Relaxed structures from a DFT study of Mg at the coincidence interface of Mo(110) with N-terminated TiN(111)

They can include metastable forms and reference structures, such as a clean host or a free molecule. Learned potentials proposed many of the starting structures, and made any amorphous part.

A slab (MgMo82N52Ti39), relaxed in r2SCAN with the first 40 atoms held:
174
Lattice="7.2762 2.5725 0 -1.819 12.8626 0 0 0 32.88" pbc="T T F"
Ti 1.447 0.794 12.41
Ti 2.827 3.326 12.444
Ti 5.783 3.336 12.438
Ti 1.125 11.125 12.406
Ti 4.052 11.103 12.439
Ti 2.544 13.684 12.387
Ti 5.472 13.695 12.376
Ti -0.108 3.313 12.483
Ti 4.223 5.902 12.506
Ti -0.28 8.522 12.495
Ti 5.615 8.504 12.55
Ti 1.272 5.947 12.568
Ti 2.655 8.497 12.605
N 1.364 2.379 13.618
N 4.292 2.438 13.577
N 1.12 12.862 13.637
N 5.439 15.36 13.578
N 2.763 4.922 13.72
N 5.657 4.893 13.733
N -0.326 10.363 13.742
N 4.077 12.933 13.737
N -0.099 4.889 13.768
N 4.308 7.502 13.803
N 2.532 10.395 13.789
N 5.403 10.395 13.829
N 1.118 7.726 13.937
Mo 1.327 3.854 15.044
Mo 4.039 3.883 15.068
Mo 5.771 6.43 15.09
Mo 2.882 6.502 15.072
Mo 1.113 11.383 15.127
Mo 5.624 13.909 15.115
Mo 2.06 1.147 15.241
Mo 6.667 3.719 15.226
Mo -0.511 8.806 15.199
Mo 3.935 11.397 15.161
Mo 2.918 13.994 15.183
Mo 0.17 6.25 15.302
Mo 4.79 8.903 15.285
Mo 2.164 9.014 15.379
N 1.363 2.516 6.519
N 4.303 2.508 6.507
N 5.699 5.094 6.538
N -0.302 10.194 6.533
N 1.09 12.778 6.503
N 4.032 12.771 6.515
N 5.425 15.36 6.5
N -0.176 5.085 6.577
N 2.761 5.092 6.558
N 1.231 7.635 6.587
N 4.165 7.645 6.587
N 2.636 10.193 6.555
N 5.572 10.198 6.574
Ti -0.104 1.63 7.283
Ti 2.834 1.625 7.273
Ti 1.299 4.21 7.331
Ti 4.235 4.208 7.304
Ti -0.384 11.911 7.28
Ti 2.557 11.912 7.297
Ti 5.499 11.915 7.321
Ti 3.953 14.485 7.274
Ti -0.235 6.782 7.385
Ti 2.702 6.784 7.379
Ti 5.639 6.787 7.36
Ti 1.163 9.346 7.35
Ti 4.104 9.349 7.372
N 1.432 0.797 8.807
N 2.82 3.378 8.849
N 5.766 3.375 8.823
N 1.159 11.055 8.845
N 2.554 13.647 8.806
N 5.497 13.635 8.82
N -0.118 3.372 8.877
N 1.287 5.933 8.917
N 4.218 5.938 8.901
N -0.246 8.485 8.899
N 2.691 8.491 8.92
N 5.625 8.498 8.921
N 4.093 11.053 8.873
Ti 1.372 2.464 9.946
Ti 5.439 15.339 9.95
Ti 4.321 2.474 9.951
Ti 5.705 5.048 9.968
Ti 2.761 5.055 10.001
Ti -0.303 10.201 9.984
Ti 2.642 10.196 10.017
Ti 5.59 10.205 10.049
Ti 1.105 12.769 9.954
Ti 4.034 12.773 9.965
Ti -0.167 5.066 10.06
Ti 1.248 7.635 10.095
Ti 4.177 7.643 10.088
N -0.066 1.634 11.197
N 2.874 1.64 11.173
N 4.273 4.204 11.227
N -0.345 11.934 11.176
N 2.589 11.936 11.207
N 5.526 11.935 11.243
N 3.993 14.505 11.169
N 1.329 4.204 11.272
N -0.211 6.778 11.333
N 2.729 6.773 11.337
N 5.67 6.769 11.3
N 1.194 9.359 11.294
N 4.12 9.353 11.329
Mo 2.98 2.503 17.338
Mo 5.728 2.486 17.339
Mo 0.259 2.509 17.374
Mo 2.097 5.071 17.388
Mo 4.806 5.088 17.383
Mo -0.625 12.753 17.376
Mo 2.093 12.76 17.408
Mo 4.811 12.76 17.418
Mo -0.648 5.047 17.469
Mo 1.176 7.623 17.495
Mo 3.91 7.615 17.482
Mo 0.249 10.208 17.451
Mo 2.995 10.228 17.518
Mo 5.717 10.214 17.493
Mo 2.081 1.202 19.625
Mo 1.199 3.766 19.636
Mo 3.921 3.767 19.621
Mo 6.64 3.77 19.619
Mo 2.974 14.064 19.646
Mo 0.271 6.334 19.682
Mo 3.006 6.335 19.659
Mo 5.739 6.331 19.656
Mo -0.666 8.914 19.676
Mo 2.069 8.914 19.689
Mo 4.808 8.913 19.697
Mo -1.583 11.494 19.66
Mo 1.143 11.493 19.67
Mo 3.881 11.497 19.687
Mo 0.261 2.473 21.865
Mo 2.979 2.475 21.878
Mo 5.699 2.474 21.883
Mo 2.093 5.039 21.872
Mo -0.639 5.052 21.879
Mo 4.81 5.05 21.854
Mo 1.177 7.632 21.894
Mo 3.91 7.626 21.89
Mo 0.26 10.208 21.891
Mo 2.995 10.21 21.896
Mo 5.724 10.212 21.906
Mo -0.663 12.774 21.872
Mo 2.07 12.803 21.89
Mo 4.807 12.784 21.892
Mo 6.628 3.791 24.031
Mo 2.091 1.173 24.133
Mo 1.193 3.782 24.103
Mo 3.928 3.761 24.115
Mo 0.282 6.34 24.122
Mo 3.012 6.34 24.119
Mo 5.751 6.344 24.138
Mo -0.69 8.926 24.148
Mo 2.074 8.903 24.146
Mo 4.821 8.908 24.139
Mo -1.614 11.505 24.129
Mo 1.149 11.484 24.065
Mo 3.851 11.487 24.113
Mo 2.996 14.042 24.172
Mo 3.097 2.604 26.192
Mo 2.122 5.076 26.24
Mo 4.887 5.071 26.204
Mo 1.184 7.611 26.246
Mo 3.903 7.608 26.249
Mo 5.741 10.12 26.216
Mo 2.921 10.164 26.18
Mo 0.233 10.31 26.182
Mo 0.377 2.509 26.253
Mo 7.259 2.632 26.327
Mo -0.618 5.065 26.27
Mo 0.656 12.804 26.414
Mg 4.395 12.778 26.615

A slab (MgMo82N52Ti39), relaxed in r2SCAN with the first 40 atoms held:
174
Lattice="7.2762 2.5725 0 -1.819 12.8626 0 0 0 32.88" pbc="T T F"
Ti 1.447 0.794 12.41
Ti 2.827 3.326 12.444
Ti 5.783 3.336 12.438
Ti 1.125 11.125 12.406
Ti 4.052 11.103 12.439
Ti 2.544 13.684 12.387
Ti 5.472 13.695 12.376
Ti -0.108 3.313 12.483
Ti 4.223 5.902 12.506
Ti -0.28 8.522 12.495
Ti 5.615 8.504 12.55
Ti 1.272 5.947 12.568
Ti 2.655 8.497 12.605
N 1.364 2.379 13.618
N 4.292 2.438 13.577
N 1.12 12.862 13.637
N 5.439 15.36 13.578
N 2.763 4.922 13.72
N 5.657 4.893 13.733
N -0.326 10.363 13.742
N 4.077 12.933 13.737
N -0.099 4.889 13.768
N 4.308 7.502 13.803
N 2.532 10.395 13.789
N 5.403 10.395 13.829
N 1.118 7.726 13.937
Mo 1.327 3.854 15.044
Mo 4.039 3.883 15.068
Mo 5.771 6.43 15.09
Mo 2.882 6.502 15.072
Mo 1.113 11.383 15.127
Mo 5.624 13.909 15.115
Mo 2.06 1.147 15.241
Mo 6.667 3.719 15.226
Mo -0.511 8.806 15.199
Mo 3.935 11.397 15.161
Mo 2.918 13.994 15.183
Mo 0.17 6.25 15.302
Mo 4.79 8.903 15.285
Mo 2.164 9.014 15.379
Mg 2.55 13.634 5.258
N 4.327 2.427 6.461
N 1.39 2.501 6.538
N 2.776 5.077 6.546
N 5.702 5.075 6.526
N -0.305 10.209 6.52
N 1.148 12.807 6.47
N 3.98 12.817 6.471
N 5.434 15.35 6.521
N -0.173 5.081 6.573
N 1.234 7.636 6.582
N 4.169 7.645 6.581
N 2.635 10.214 6.576
N 5.568 10.216 6.564
Ti -0.105 1.641 7.321
Ti 4.239 4.196 7.293
Ti -0.362 11.912 7.3
Ti 5.499 11.919 7.313
Ti 2.797 1.657 7.419
Ti 1.299 4.221 7.354
Ti -0.234 6.78 7.394
Ti 2.708 6.779 7.39
Ti 5.64 6.782 7.371
Ti 1.159 9.329 7.374
Ti 4.113 9.338 7.395
Ti 2.571 11.855 7.439
Ti 4.013 14.514 7.437
N 1.445 0.79 8.797
N 2.834 3.361 8.82
N 5.77 3.364 8.798
N 1.154 11.069 8.828
N 4.084 11.072 8.848
N 2.562 13.649 8.834
N 5.497 13.642 8.794
N -0.117 3.364 8.856
N 1.287 5.926 8.89
N 4.219 5.926 8.873
N -0.253 8.496 8.867
N 2.687 8.491 8.899
N 5.619 8.5 8.895
Ti 1.365 2.484 9.988
Ti 4.327 2.486 9.993
Ti 2.759 5.05 10.011
Ti 5.703 5.053 9.985
Ti -0.305 10.208 9.996
Ti 1.113 12.781 9.992
Ti 4.041 12.781 9.998
Ti 5.46 15.365 9.99
Ti -0.173 5.068 10.067
Ti 1.242 7.63 10.098
Ti 4.171 7.637 10.092
Ti 2.643 10.182 10.051
Ti 5.585 10.206 10.058
N -0.07 1.638 11.206
N 2.874 1.644 11.186
N 4.271 4.208 11.23
N -0.342 11.932 11.186
N 2.592 11.935 11.217
N 5.53 11.933 11.245
N 3.998 14.508 11.182
N 1.327 4.207 11.272
N -0.215 6.779 11.329
N 2.726 6.772 11.332
N 5.668 6.771 11.297
N 4.119 9.35 11.329
N 1.192 9.355 11.296
Mo 2.981 2.507 17.34
Mo 5.73 2.487 17.34
Mo 0.259 2.511 17.375
Mo 2.102 5.074 17.383
Mo 4.807 5.095 17.38
Mo -0.623 12.751 17.378
Mo 2.094 12.76 17.41
Mo 4.814 12.761 17.421
Mo -0.647 5.051 17.473
Mo 1.176 7.626 17.498
Mo 3.909 7.62 17.481
Mo 0.253 10.206 17.453
Mo 2.997 10.229 17.52
Mo 5.718 10.217 17.491
Mo 2.085 1.203 19.619
Mo 1.199 3.764 19.638
Mo 3.926 3.768 19.623
Mo 6.642 3.776 19.612
Mo -1.575 11.502 19.649
Mo 2.98 14.064 19.643
Mo 0.274 6.334 19.672
Mo 3.001 6.343 19.668
Mo 5.736 6.337 19.652
Mo -0.658 8.919 19.683
Mo 2.076 8.925 19.7
Mo 4.812 8.921 19.698
Mo 1.15 11.5 19.67
Mo 3.885 11.502 19.68
Mo 0.272 2.477 21.855
Mo 2.994 2.485 21.872
Mo 5.711 2.481 21.885
Mo -0.631 5.061 21.873
Mo 2.098 5.051 21.868
Mo 4.822 5.053 21.861
Mo 1.187 7.644 21.904
Mo 3.912 7.632 21.889
Mo 0.263 10.227 21.901
Mo 2.991 10.214 21.908
Mo 5.727 10.208 21.892
Mo -0.657 12.788 21.875
Mo 2.072 12.792 21.889
Mo 4.798 12.78 21.894
Mo 2.097 1.189 24.122
Mo 1.173 3.765 24.095
Mo 3.898 3.772 24.12
Mo 6.613 3.77 24.108
Mo 0.29 6.349 24.12
Mo 3.007 6.344 24.123
Mo 5.738 6.348 24.098
Mo -0.639 8.931 24.125
Mo 4.8 8.935 24.135
Mo -1.566 11.485 24.118
Mo 1.178 11.486 24.132
Mo 3.887 11.506 24.132
Mo 2.98 14.054 24.139
Mo 2.095 8.932 24.154
Mo 0.271 2.503 26.233
Mo 5.772 2.521 26.2
Mo 2.99 2.571 26.208
Mo -0.635 5.048 26.235
Mo 2.094 5.021 26.241
Mo 4.822 5.103 26.241
Mo 1.134 7.604 26.203
Mo 3.92 7.552 26.213
Mo 0.15 10.223 26.188
Mo 5.773 10.165 26.202
Mo -0.701 12.823 26.199
Mo 4.915 12.766 26.189

A slab (MgMo83N52Ti39), relaxed in r2SCAN with the first 40 atoms held:
175
Lattice="7.2762 2.5725 0 -1.819 12.8626 0 0 0 32.88" pbc="T T F"
Ti 1.447 0.794 12.41
Ti 2.827 3.326 12.444
Ti 5.783 3.336 12.438
Ti 1.125 11.125 12.406
Ti 4.052 11.103 12.439
Ti 2.544 13.684 12.387
Ti 5.472 13.695 12.376
Ti -0.108 3.313 12.483
Ti 4.223 5.902 12.506
Ti -0.28 8.522 12.495
Ti 5.615 8.504 12.55
Ti 1.272 5.947 12.568
Ti 2.655 8.497 12.605
N 1.364 2.379 13.618
N 4.292 2.438 13.577
N 1.12 12.862 13.637
N 5.439 15.36 13.578
N 2.763 4.922 13.72
N 5.657 4.893 13.733
N -0.326 10.363 13.742
N 4.077 12.933 13.737
N -0.099 4.889 13.768
N 4.308 7.502 13.803
N 2.532 10.395 13.789
N 5.403 10.395 13.829
N 1.118 7.726 13.937
Mo 1.327 3.854 15.044
Mo 4.039 3.883 15.068
Mo 5.771 6.43 15.09
Mo 2.882 6.502 15.072
Mo 1.113 11.383 15.127
Mo 5.624 13.909 15.115
Mo 2.06 1.147 15.241
Mo 6.667 3.719 15.226
Mo -0.511 8.806 15.199
Mo 3.935 11.397 15.161
Mo 2.918 13.994 15.183
Mo 0.17 6.25 15.302
Mo 4.79 8.903 15.285
Mo 2.164 9.014 15.379
Mg -0.137 3.407 5.294
N 4.295 2.528 6.495
N 1.306 2.565 6.476
N -0.163 5.02 6.536
N 5.751 5.124 6.503
N -0.301 10.2 6.529
N 1.084 12.802 6.496
N 4.033 12.778 6.512
N 5.423 15.386 6.524
N 2.763 5.084 6.577
N 1.231 7.623 6.576
N 4.187 7.635 6.605
N 2.637 10.196 6.552
N 5.582 10.19 6.564
Ti 2.829 1.633 7.273
Ti 4.252 4.21 7.322
Ti -0.378 11.905 7.307
Ti 2.554 11.916 7.31
Ti 5.5 11.916 7.335
Ti 3.944 14.474 7.3
Ti -0.095 1.575 7.424
Ti -0.235 6.785 7.38
Ti 2.698 6.8 7.414
Ti 1.161 9.348 7.363
Ti 4.099 9.366 7.393
Ti 1.353 4.244 7.482
Ti 5.599 6.82 7.496
N 1.427 0.814 8.784
N 2.823 3.383 8.822
N 5.761 3.386 8.804
N 1.151 11.061 8.822
N 5.492 13.637 8.803
N 2.547 13.658 8.778
N -0.111 3.377 8.902
N 1.289 5.927 8.892
N 4.231 5.939 8.889
N -0.247 8.478 8.869
N 2.691 8.49 8.9
N 5.635 8.49 8.896
N 4.09 11.053 8.851
Ti 1.38 2.483 9.993
Ti 4.321 2.495 9.966
Ti 5.712 5.065 10.021
Ti -0.309 10.198 9.991
Ti 2.635 10.199 10.027
Ti 1.101 12.781 9.96
Ti 4.029 12.776 9.969
Ti 5.443 15.339 9.979
Ti -0.162 5.073 10.098
Ti 2.779 5.08 10.055
Ti 1.244 7.634 10.102
Ti 4.17 7.654 10.117
Ti 5.587 10.201 10.061
N -0.063 1.631 11.207
N 2.878 1.639 11.178
N 4.274 4.203 11.237
N -0.343 11.932 11.176
N 2.587 11.937 11.203
N 5.523 11.935 11.239
N 3.992 14.502 11.171
N 1.332 4.209 11.285
N -0.213 6.786 11.337
N 2.726 6.782 11.344
N 5.67 6.776 11.311
N 1.191 9.361 11.292
N 4.116 9.359 11.332
Mo 2.981 2.505 17.338
Mo 5.728 2.488 17.34
Mo 0.258 2.51 17.375
Mo 2.099 5.073 17.388
Mo 4.807 5.091 17.383
Mo -0.624 12.755 17.373
Mo 2.094 12.762 17.407
Mo 4.815 12.762 17.417
Mo -0.646 5.048 17.468
Mo 1.176 7.622 17.494
Mo 3.908 7.618 17.484
Mo 0.255 10.207 17.453
Mo 3 10.228 17.519
Mo 5.719 10.215 17.492
Mo 2.083 1.206 19.626
Mo 1.2 3.771 19.637
Mo 3.922 3.774 19.625
Mo 6.641 3.776 19.618
Mo 2.977 14.069 19.646
Mo 0.275 6.336 19.682
Mo 3.008 6.34 19.663
Mo 5.74 6.335 19.655
Mo -0.659 8.915 19.678
Mo 2.079 8.92 19.694
Mo 4.817 8.91 19.697
Mo -1.579 11.501 19.652
Mo 1.145 11.498 19.662
Mo 3.882 11.501 19.679
Mo 0.26 2.483 21.861
Mo 2.982 2.487 21.876
Mo 5.709 2.481 21.882
Mo 2.092 5.045 21.887
Mo -0.637 5.054 21.89
Mo 4.813 5.054 21.865
Mo 1.181 7.628 21.895
Mo 3.909 7.627 21.897
Mo 0.266 10.218 21.883
Mo 2.995 10.208 21.888
Mo 5.723 10.215 21.902
Mo -0.653 12.787 21.865
Mo 2.085 12.804 21.882
Mo 4.815 12.79 21.886
Mo 2.105 1.186 24.102
Mo 1.192 3.776 24.11
Mo 3.937 3.762 24.127
Mo 6.64 3.789 24.051
Mo 0.268 6.345 24.139
Mo 3.003 6.345 24.14
Mo 5.745 6.345 24.149
Mo -0.662 8.916 24.116
Mo 4.808 8.915 24.144
Mo -1.578 11.524 24.121
Mo 1.159 11.485 24.061
Mo 3.865 11.51 24.133
Mo 2.992 14.068 24.146
Mo 2.065 8.919 24.156
Mo 0.355 2.433 26.23
Mo 3.065 2.571 26.188
Mo 2.112 5.062 26.234
Mo 4.877 5.051 26.211
Mo 2.928 10.216 26.214
Mo 5.694 10.199 26.235
Mo 0.166 10.253 26.236
Mo 4.741 12.682 26.201
Mo -0.633 5.048 26.259
Mo 1.169 7.641 26.258
Mo 3.907 7.63 26.258
Mo 0.592 12.753 26.401
Mo 5.358 15.376 26.405

A slab (MgMo82N52Ti39), relaxed in r2SCAN with the first 40 atoms held:
174
Lattice="7.2762 2.5725 0 -1.819 12.8626 0 0 0 32.88" pbc="T T F"
Ti 1.447 0.794 12.41
Ti 2.827 3.326 12.444
Ti 5.783 3.336 12.438
Ti 1.125 11.125 12.406
Ti 4.052 11.103 12.439
Ti 2.544 13.684 12.387
Ti 5.472 13.695 12.376
Ti -0.108 3.313 12.483
Ti 4.223 5.902 12.506
Ti -0.28 8.522 12.495
Ti 5.615 8.504 12.55
Ti 1.272 5.947 12.568
Ti 2.655 8.497 12.605
N 1.364 2.379 13.618
N 4.292 2.438 13.577
N 1.12 12.862 13.637
N 5.439 15.36 13.578
N 2.763 4.922 13.72
N 5.657 4.893 13.733
N -0.326 10.363 13.742
N 4.077 12.933 13.737
N -0.099 4.889 13.768
N 4.308 7.502 13.803
N 2.532 10.395 13.789
N 5.403 10.395 13.829
N 1.118 7.726 13.937
Mo 1.327 3.854 15.044
Mo 4.039 3.883 15.068
Mo 5.771 6.43 15.09
Mo 2.882 6.502 15.072
Mo 1.113 11.383 15.127
Mo 5.624 13.909 15.115
Mo 2.06 1.147 15.241
Mo 6.667 3.719 15.226
Mo -0.511 8.806 15.199
Mo 3.935 11.397 15.161
Mo 2.918 13.994 15.183
Mo 0.17 6.25 15.302
Mo 4.79 8.903 15.285
Mo 2.164 9.014 15.379
N 1.363 2.516 6.519
N 4.303 2.508 6.507
N 5.698 5.094 6.538
N -0.303 10.194 6.533
N 1.09 12.778 6.503
N 4.032 12.771 6.515
N 5.425 15.36 6.5
N -0.176 5.085 6.577
N 2.76 5.092 6.558
N 1.231 7.635 6.588
N 4.165 7.645 6.587
N 2.636 10.193 6.556
N 5.572 10.198 6.574
Ti -0.105 1.63 7.283
Ti 2.834 1.625 7.273
Ti 1.299 4.21 7.331
Ti 4.235 4.208 7.304
Ti -0.384 11.911 7.28
Ti 2.557 11.912 7.297
Ti 5.499 11.915 7.321
Ti 3.953 14.485 7.273
Ti -0.235 6.781 7.385
Ti 2.702 6.784 7.379
Ti 5.639 6.786 7.36
Ti 1.163 9.346 7.35
Ti 4.104 9.349 7.372
N 1.431 0.797 8.808
N 2.82 3.378 8.849
N 5.766 3.375 8.823
N 1.158 11.055 8.845
N 2.554 13.647 8.806
N 5.497 13.635 8.82
N -0.118 3.372 8.877
N 1.287 5.934 8.917
N 4.218 5.938 8.902
N -0.246 8.486 8.899
N 2.691 8.492 8.92
N 5.625 8.498 8.921
N 4.093 11.053 8.874
Ti 1.372 2.464 9.946
Ti 5.44 15.339 9.949
Ti 4.321 2.474 9.95
Ti 5.705 5.048 9.968
Ti 2.761 5.055 10.002
Ti -0.303 10.201 9.984
Ti 2.642 10.196 10.018
Ti 1.105 12.768 9.954
Ti 4.034 12.773 9.964
Ti -0.167 5.066 10.06
Ti 1.248 7.634 10.095
Ti 4.177 7.643 10.088
Ti 5.591 10.205 10.05
N -0.066 1.634 11.197
N 2.874 1.641 11.173
N 4.272 4.204 11.226
N -0.345 11.934 11.176
N 2.589 11.936 11.207
N 5.525 11.936 11.243
N 3.993 14.505 11.169
N 1.329 4.204 11.273
N -0.211 6.778 11.333
N 2.729 6.773 11.337
N 5.67 6.769 11.3
N 1.194 9.359 11.295
N 4.12 9.353 11.33
Mo 2.983 2.508 17.341
Mo 5.73 2.487 17.342
Mo 0.259 2.509 17.377
Mo 2.1 5.074 17.383
Mo 4.807 5.09 17.382
Mo -0.623 12.755 17.381
Mo 2.09 12.764 17.408
Mo 4.812 12.764 17.421
Mo -0.647 5.048 17.471
Mo 1.178 7.628 17.496
Mo 3.909 7.619 17.478
Mo 0.249 10.21 17.453
Mo 2.997 10.233 17.52
Mo 5.72 10.217 17.488
Mo 2.083 1.203 19.63
Mo 1.201 3.763 19.64
Mo 3.926 3.769 19.621
Mo 6.643 3.775 19.617
Mo 5.738 6.334 19.648
Mo 0.274 6.336 19.672
Mo 3.007 6.337 19.66
Mo -0.664 8.927 19.678
Mo 2.071 8.926 19.69
Mo 4.812 8.92 19.698
Mo -1.579 11.502 19.664
Mo 1.147 11.504 19.674
Mo 3.879 11.504 19.667
Mo 2.978 14.068 19.652
Mo 0.263 2.477 21.866
Mo 2.988 2.484 21.883
Mo 5.713 2.485 21.901
Mo 2.091 5.048 21.864
Mo 4.823 5.045 21.872
Mo -0.637 5.053 21.867
Mo 1.179 7.634 21.88
Mo 3.906 7.627 21.867
Mo 0.269 10.231 21.905
Mo 2.991 10.228 21.903
Mo 5.718 10.217 21.884
Mo -0.654 12.793 21.887
Mo 2.08 12.79 21.895
Mo 4.809 12.796 21.904
Mo 2.108 1.208 24.098
Mo 1.153 3.771 24.104
Mo 3.888 3.784 24.106
Mo 0.27 6.336 24.109
Mo 2.992 6.342 24.106
Mo 5.706 6.353 24.102
Mo -0.63 8.907 24.116
Mo 2.107 8.918 24.111
Mo 4.822 8.918 24.103
Mo -1.544 11.489 24.144
Mo 3.879 11.526 24.148
Mo 2.981 14.066 24.15
Mo 6.641 3.749 24.155
Mo 1.158 11.516 24.165
Mo 5.654 2.546 26.192
Mo 0.226 2.592 26.223
Mo 2.974 2.576 26.188
Mo 2.12 5.042 26.24
Mo 4.83 5.103 26.242
Mo 1.158 7.569 26.246
Mo 3.879 7.643 26.249
Mo 0.274 10.014 26.177
Mo 3.023 10.137 26.219
Mo 5.668 10.168 26.225
Mo 4.908 12.835 26.201
Mo -0.649 5.083 26.252
Mg -0.499 12.781 26.599

A slab (MgMo83N52Ti39), relaxed in r2SCAN with the first 40 atoms held:
175
Lattice="7.2762 2.5725 0 -1.819 12.8626 0 0 0 32.88" pbc="T T F"
Ti 1.447 0.794 12.41
Ti 2.827 3.326 12.444
Ti 5.783 3.336 12.438
Ti 1.125 11.125 12.406
Ti 4.052 11.103 12.439
Ti 2.544 13.684 12.387
Ti 5.472 13.695 12.376
Ti -0.108 3.313 12.483
Ti 4.223 5.902 12.506
Ti -0.28 8.522 12.495
Ti 5.615 8.504 12.55
Ti 1.272 5.947 12.568
Ti 2.655 8.497 12.605
N 1.364 2.379 13.618
N 4.292 2.438 13.577
N 1.12 12.862 13.637
N 5.439 15.36 13.578
N 2.763 4.922 13.72
N 5.657 4.893 13.733
N -0.326 10.363 13.742
N 4.077 12.933 13.737
N -0.099 4.889 13.768
N 4.308 7.502 13.803
N 2.532 10.395 13.789
N 5.403 10.395 13.829
N 1.118 7.726 13.937
Mo 1.327 3.854 15.044
Mo 4.039 3.883 15.068
Mo 5.771 6.43 15.09
Mo 2.882 6.502 15.072
Mo 1.113 11.383 15.127
Mo 5.624 13.909 15.115
Mo 2.06 1.147 15.241
Mo 6.667 3.719 15.226
Mo -0.511 8.806 15.199
Mo 3.935 11.397 15.161
Mo 2.918 13.994 15.183
Mo 0.17 6.25 15.302
Mo 4.79 8.903 15.285
Mo 2.164 9.014 15.379
Mg 1.161 11.021 5.282
N 1.379 2.497 6.509
N 4.308 2.485 6.496
N 5.703 5.086 6.535
N -0.245 10.217 6.501
N 2.586 10.23 6.512
N 1.114 12.694 6.463
N 4.041 12.756 6.537
N 5.453 15.342 6.523
N -0.171 5.081 6.571
N 2.766 5.087 6.552
N 1.232 7.652 6.606
N 4.162 7.657 6.575
N 5.57 10.208 6.559
Ti -0.105 1.638 7.309
Ti 2.838 1.61 7.266
Ti 1.306 4.201 7.342
Ti 4.236 4.199 7.317
Ti 5.522 11.909 7.339
Ti 3.952 14.493 7.313
Ti -0.237 6.76 7.405
Ti 2.713 6.768 7.399
Ti 5.641 6.78 7.369
Ti 4.107 9.346 7.364
Ti -0.421 11.939 7.425
Ti 1.177 9.283 7.494
Ti 2.619 11.933 7.455
N 1.446 0.781 8.784
N 2.822 3.365 8.82
N 5.767 3.365 8.803
N 4.092 11.062 8.845
N 2.557 13.64 8.788
N 5.51 13.631 8.811
N -0.117 3.362 8.85
N 1.284 5.93 8.896
N 4.214 5.937 8.877
N -0.25 8.496 8.876
N 2.687 8.505 8.891
N 5.619 8.505 8.888
N 1.167 11.056 8.875
Ti 1.371 2.462 9.959
Ti 4.321 2.48 9.963
Ti 2.756 5.049 10.01
Ti 5.699 5.055 9.984
Ti -0.296 10.206 10.027
Ti 1.112 12.775 9.994
Ti 4.055 12.788 10.004
Ti 5.435 15.357 9.983
Ti -0.171 5.063 10.063
Ti 1.246 7.621 10.121
Ti 4.17 7.644 10.094
Ti 2.649 10.199 10.055
Ti 5.591 10.206 10.063
N -0.068 1.637 11.199
N 2.874 1.645 11.178
N 4.27 4.204 11.224
N -0.345 11.938 11.189
N 2.595 11.938 11.22
N 3.991 14.51 11.177
N 1.326 4.202 11.268
N -0.215 6.775 11.334
N 2.73 6.769 11.335
N 5.668 6.769 11.295
N 1.198 9.356 11.304
N 4.122 9.351 11.333
N 5.529 11.932 11.252
Mo 2.981 2.506 17.337
Mo 5.729 2.488 17.34
Mo 0.258 2.511 17.374
Mo 2.099 5.074 17.389
Mo 4.807 5.091 17.383
Mo -0.623 12.755 17.373
Mo 2.095 12.762 17.407
Mo 4.815 12.762 17.417
Mo -0.645 5.048 17.469
Mo 1.177 7.623 17.494
Mo 3.908 7.618 17.484
Mo 0.255 10.207 17.453
Mo 3 10.228 17.519
Mo 5.719 10.215 17.492
Mo 2.083 1.206 19.626
Mo 1.201 3.771 19.638
Mo 3.923 3.774 19.626
Mo 6.642 3.777 19.618
Mo 2.977 14.07 19.646
Mo 0.275 6.337 19.682
Mo 3.008 6.34 19.664
Mo 5.74 6.336 19.655
Mo -0.659 8.916 19.678
Mo 2.079 8.92 19.695
Mo 4.817 8.911 19.697
Mo -1.579 11.501 19.652
Mo 1.145 11.499 19.662
Mo 3.882 11.502 19.679
Mo 0.26 2.484 21.862
Mo 2.983 2.488 21.877
Mo 5.709 2.482 21.883
Mo 2.093 5.046 21.887
Mo -0.637 5.055 21.89
Mo 4.814 5.055 21.866
Mo 1.181 7.629 21.895
Mo 3.909 7.628 21.898
Mo 0.267 10.218 21.883
Mo 2.995 10.208 21.888
Mo 5.723 10.216 21.902
Mo -0.653 12.787 21.865
Mo 2.085 12.804 21.882
Mo 4.815 12.791 21.886
Mo 2.105 1.187 24.103
Mo 1.192 3.777 24.11
Mo 3.938 3.762 24.127
Mo 6.641 3.79 24.051
Mo 0.269 6.345 24.139
Mo 3.003 6.346 24.14
Mo 5.745 6.345 24.15
Mo -0.661 8.916 24.116
Mo 4.808 8.915 24.144
Mo -1.578 11.524 24.121
Mo 1.159 11.485 24.062
Mo 3.866 11.511 24.134
Mo 2.993 14.069 24.147
Mo 2.066 8.92 24.156
Mo 0.356 2.434 26.23
Mo 3.065 2.572 26.188
Mo 2.113 5.063 26.235
Mo 4.877 5.051 26.211
Mo 2.928 10.216 26.215
Mo 5.694 10.2 26.236
Mo 0.167 10.254 26.236
Mo 4.741 12.683 26.201
Mo -0.633 5.049 26.26
Mo 1.17 7.641 26.258
Mo 3.908 7.631 26.258
Mo 0.593 12.754 26.402
Mo 5.359 15.377 26.406
